Computed values

[HSE06 on r²SCAN geometries] amorphous In-Ga-Zn oxide (In:Ga:Zn = 5:1:6), O atom (bonded to 3 In; 2.94 Å from the defect) at an O vacancy holding one H (charge +1; as H on metal; the missing O was bonded to 3 In and 1 Ga; nearest metals Ga at 1.7 Å, In at 2.4 Å, In at 2.4 Å, In at 2.8 Å and Zn at 3.5 Å) (remark: such values missed their lab check; a learned potential made the glass): ¹⁷O QCC (C_Q) = 6.16 MHz
[RPBE] Cl in place of Al at the NiAl(110)/AlN(0001̄) (wurtzite, N-terminated) coincidence interface, interfacial solute density of one atom per 0.93 nm², 8:11 surface cells in coincidence at 12.4°, AlN side strained by 3.7% and -2.7% (remark: not checked against measurements; an idealized interface, with no sites tried inside the AlN; the solute relaxes over 1 Å off that site): minimum segregation energy over all sites, relative to a substitutional site in bulk NiAl (negative if bound) = -2.90 eV
[optB88-vdW on rev-vdW-DF2 geometries] bare rutile GeO2(110), ordered monolayer of the alcohol C4H10O (R-OH → RO* + H*, R = butyl, H* on a surface anion), 4.2 molecules per nm², 3 per cell (remark: this kind of calculation missed its lab check; sensitive to the slab's thickness; such changes were mostly too negative; protons moved, so the layer isn't quite the equation's product): surface-dipole contribution to the work function change on coating (vacuum-level step, no band bending) = -2.23 eV
[r²SCAN] O-deficient site (V_O) with added S close to the a-HfO₂/a-InGa₃Zn₂O₈ interface, z = 0.2 Å into amorphous HfO₂, with z = 0 at interface 1 (remark: one site in one model; includes a wider rearrangement of the stack; a lower structure may be missing; the passivant doesn't stay bonded at the defect; an unsure charge correction; not checked against measurements): binding energy E_b referenced to an isolated S atom, positive for a bound state, for the Fermi level at the valence band maximum of amorphous InGa₃Zn₂O₈ = 9.23 eV, energy required to remove the S atom to a free atom, with the Fermi level at midgap of amorphous InGa₃Zn₂O₈ = 5.82 eV
[HSE06] monoclinic HfO2 [P21/c], Lu on Hf's site next to Sc on Hf's site, in its lowest form at each charge (remark: the pair may not be bound; its two charges lie on unlike sites or axes; not checked against measurements): thermodynamic transition level ε(0/-2) relative to the valence band maximum at a hydrostatic volumetric strain of -1.5% = 0.960 eV, thermodynamic transition level ε(0/-2) relative to the valence band maximum at a hydrostatic volumetric strain of +1.5% = 0.977 eV, Fermi level above E_V at which the stable charge state changes between 0 and -2, with -2% biaxial strain in the (001) plane = 1.043 eV, Fermi level above E_V at which the stable charge state changes between 0 and -2, with +2% biaxial strain in the (001) plane = 0.959 eV, Fermi level above E_V at which the stable charge state changes between 0 and -2, at -1% strain under uniaxial stress along [100] = 0.986 eV, Fermi level above E_V at which the stable charge state changes between 0 and -2, at +1% strain under uniaxial stress along [100] = 0.946 eV
[r²SCAN] tetragonal HfSiO₄ [I4₁/amd], silicon-site phosphorus paired with hafnium-site titanium, charge -2, C1 symmetry, atom: the defect's P, with 3 O and 1 Si as neighbours: single-atom spring constant k_max along the stiffest direction with all other atoms clamped = 53.4 eV/Å², self-force constant along the middle principal axis with the rest of the lattice frozen = 48.4 eV/Å², on-site force constant along the softest direction (all other atoms fixed) = 37.3 eV/Å²
[r²SCAN] Si0.5Ge0.5(100)-(2×1), with one H on each dimer atom, then modified (added O: 1.6 per nm²), recoil ejection of SiHO from the surface, kick along the outward normal to the group SiHO as a whole with ligands that it shared with its neighbours, which has 2 Si-Ge and 1 O-Si bonds to the surface and whose Si lies 1.36 Å below the highest atom, 1.22 nm² cell at 0 K: average Si-Ge bond length to the surface before the kick = 2.41 Å, pre-recoil O–Si bond distance between the kicked species and the surface = 1.64 Å, Si-H interatomic distance within the group, before the kick = 1.49 Å, Si-O interatomic distance within the group, before the kick = 1.64 Å, initial net Bader charge of the group = -0.55 e
[r²SCAN on r²SCAN+rVV10 geometries] glassy La₂O₃, reaction La-O + H2O → La-OH + H-O of one molecule with one La-O bond, one typical reaction site, bond length 2.34 Å, first shell of the attacked La: 7 O, of the leaving O: 4 La at 96°, 102° and 102° to the bond (remark: not checked against measurements; a learned potential made the glass; other bonds change too; the search is unsure in glasses with a metal): E(pre-reaction complex) − E(empty glass) − E(free molecule) = 0.43 eV
[r²SCAN] amorphous InGaZnO_x (In/Ga/Zn molar ratio 1/1/4), O atom (bonded to 1 Ga and 3 Zn; 2.47 Å from the defect) at an O vacancy holding two H (charge +2; as one H on metal and a hydroxyl; the missing O was bonded to 2 In and 2 Zn; nearest metals In at 1.9 Å, Zn at 2.1 Å, Zn at 2.2 Å, Ga at 3.1 Å and In at 3.2 Å) (remark: such values missed their lab check; a learned potential made the glass): ¹⁷O QCC (C_Q) = 2.97 MHz, asymmetry parameter η of the electric field gradient tensor = 0.85
[HSE06 ΔSCF on r²SCAN+rVV10 geometries] GaN(101̄0) surface with every topmost Ga capped by one NH₂ and every topmost N by one H, C atom (in C5H7O2, which has no bond to the surface; bonded to O and 2 C; one of 2 alike) of reacted acetylacetone (enol) (split into C5H7O2 (with no bond to the surface) and H (on N)), adsorbate coverage of 1.01 per nm² (remark: not checked against measurements; other products may be lower): ΔBE of C 1s with respect to C bonded to O and 2 C in isolated acetylacetone (C-O 1.25 Å, C-C 1.43 to 1.50 Å) = -2.05 eV
[r²SCAN with HSE06 band edges + a hydrogenic model with r²SCAN's band mass] cubic AlP, interstitial silver atom (remark: a lower state may be missing; less sure for a partly filled d or f shell): (+1/0) donor level above the valence band = 2.23 eV, donor ionization energy (+1/0) = 0.05 eV
[transition-state theory on RPBE//r²SCAN+rVV10] hydroxylated Al₂O₃(0001) of the α phase, with 15.3 bridging OH groups per nm², reaction O-H* + TiI4 → O-TiI3* + HI (first ligand exchange), simulation cell of area 1.37 nm² (remark: r2SCAN+rVV10 missed its lab check on barriers; a higher saddle may lie on the way; this method's largest rise lies between other states): decadic logarithm of the rate of passage over the barrier (s⁻¹ per empty site) starting from gas at 1 Torr and 300 °C = -10.5, decadic logarithm of the rate of passage over the barrier (s⁻¹ per empty site) starting from gas at 1 Torr and 400 °C = -8.9
[r²SCAN] Ag in fcc Rh (at the Σ7 (321)[1̄11] STGB), substitutional at Rh site, 1.23 solute atoms/nm²: shortest Ag-Rh contact = 2.63 Å, q_Bader(Ag solute) = 0.06 e, extra boundary-normal displacement of the grains compared with the clean boundary (positive = expansion) = 0.04 Å
[TASK on r²SCAN+rVV10 geometries] shorted FeCAP made of (001)-oriented Pca21 Hf₀.₅Zr₀.₅O₂ and (100)-oriented, oxygen-terminated IrO₂ electrodes, 8 cation planes thick, ordered alloy, rutile IrO2 strained to fit the film, abrupt single-domain model, polarization counted from cubic fluorite, with 1/2 O added for each outermost cation at its top interface, polarized toward the top interface, reached by spontaneous reversal from the opposite polarity (remark: not checked against measurements; the reference film became distorted at an interface): shift of the top interface's electron barrier from the stoichiometric interface's (with the stoichiometric capacitor polarized the opposite way) = -0.98 eV
[r²SCAN+rVV10] Sr₅Ti₄O₁₃:La,Al (RP structure, 2 La_Sr and 2 Al_Ti per 2 f.u.), lowest-energy configuration found, relaxed to zero stress, space group P1̄ (remark: not checked against measurements; its symmetry isn't settled): fractional contribution of oxygen to the valence band edge = 0.97, Ti contribution to the conduction band minimum = 0.95
[r²SCAN] O interstitial in amorphous In₂O₃, at a site where it relaxes in charge state 0 to a peroxide ion, with O–In bonds of 2.17, 2.46 and 2.46 Å on one O and 2.12 and 2.22 Å on the other (remark: a learned potential made the glass; not checked against measurements, and a related check on crystals missed; one site in one model; may include the glass's own relaxation; includes a lasting rearrangement of the glass): (0/−2) transition level above the valence band = 0.45 eV